Simulation summary

La4BiSb in Cmcm by AM05 (remark: doubtful: it includes the strain energy of another functional's geometry) → E_f -0.83 eV atom⁻¹
BaSrHf2O6 in Pmm2 by PBE → E_f -3.31 eV atom⁻¹
B4N3P in Amm2 by r2SCAN+rVV10 → E_f -0.62 eV atom⁻¹
ZnNiO2 in R-3m by PBEsol (remark: doubtful: it includes the strain energy of another functional's geometry) → E_f -0.97 eV atom⁻¹
ZrSeN2S in I-4m2 by PBEsol → E_f -0.17 eV atom⁻¹
CdCePd in P-62m by PBEsol → E_f -0.52 eV atom⁻¹
GdLaPt4 in F-43m by r²SCAN (remark: doubtful: it includes the strain energy of another functional's geometry) → E_f -1.15 eV atom⁻¹
Ni3RhAl4 in Im-3m by RPBE (remark: doubtful: it includes the strain energy of another functional's geometry) → E_f -0.70 eV atom⁻¹
CdCrS2 in R3m by PBEsol → E_f -0.38 eV atom⁻¹
LiLaHfTiO6 in F-43m by PBEsol → E_f -3.16 eV atom⁻¹
ScAl3N4 in Pm by PET-OMat-S (machine-learned potential) → E_f -1.46 eV atom⁻¹
FeCrGe in P6_3/mmc by PBEsol → E_f 0.06 eV atom⁻¹
VW2Mo3C6 in P3m1 by PBE → E_f -0.19 eV atom⁻¹
ordered SnWSe2.5Te1.5 in P3m1 by rev-vdW-DF2 → E_f -0.12 eV atom⁻¹
PbGa2O4 in Cc by PBEsol → E_f -1.71 eV atom⁻¹
TaSnS2 in P6_3/mmc by PBEsol → E_f -0.94 eV atom⁻¹
YInN2 in P-3m1 by PET-MAD-S 1.6+D3(BJ) (machine-learned potential) → E_f -1.05 eV atom⁻¹
BaFeSnTe4 in I-4 by PBEsol (remark: doubtful: it includes the strain energy of another functional's geometry) → E_f -0.37 eV atom⁻¹
Na2Li2Ta3NbO12 in R3 by PBEsol → E_f -2.71 eV atom⁻¹
Hf2ZrSiO8 in I-4m2 by r²SCAN (remark: doubtful: it includes the strain energy of another functional's geometry) → E_f -3.48 eV atom⁻¹
Rb2MnFe3F10 in P-1 by PBE+U → E_f -2.75 eV atom⁻¹
ordered YAl0.5Ga0.5N2 in Pm by SevenNet-l3i5 (machine-learned potential) → E_f -1.11 eV atom⁻¹
KO4I in I41/a by r²SCAN (remark: doubtful: it includes the strain energy of another functional's geometry) → E_f -0.85 eV atom⁻¹; vs experiment: formation enthalpy -467.2 kJ/mol (298 K)
LuPd2 in I4/mmm by PBE → E_f -0.78 eV atom⁻¹
ordered Pb2CdSe2Te0.5S0.5 in Amm2 by LDA (remark: doubtful: it includes the strain energy of another functional's geometry) → E_f -0.42 eV atom⁻¹
Cr2PtSe2Te4 in P3m1 by rev-vdW-DF2 → E_f -0.30 eV atom⁻¹
Cu2AlSe2 in I4/mmm by r²SCAN (remark: doubtful: it includes the strain energy of another functional's geometry) → E_f -0.02 eV atom⁻¹
Ru2IrAg in C2/m by PBE (remark: doubtful: it includes the strain energy of another functional's geometry) → E_f 0.41 eV atom⁻¹
PbSi4 in I-4m2 by MACE-MPA-0 (machine-learned potential) → E_f 0.24 eV atom⁻¹
Cd3Se2Te in P6_3mc by PBEsol → E_f -0.48 eV atom⁻¹
alpha-Ga2O3 in R-3c by PBE (remark: doubtful: it includes the strain energy of another functional's geometry) → E_f -1.77 eV atom⁻¹; vs experiment: Ga2O3 (β, monoclinic, C2/m): formation enthalpy -1089.1 kJ/mol
PbSiGe2 in P3m1 by PBE → E_f 0.26 eV atom⁻¹